First-principles data

* ordered BeTe0.5Se0.5 [Cmmm]: DFT-HSE06 (remark: doubtful: it includes the strain energy of another functional's geometry) ΔH_mix relative to BeSe (P42/mnm) and BeTe (P42/mnm) 22.68 meV per atom
* ordered BeTe0.25Se0.75 [Amm2]: DFT-HSE06 (remark: doubtful: it includes the strain energy of another functional's geometry) ΔH_mix relative to BeSe (P42/mnm) and BeTe (P42/mnm) 30.79 meV per atom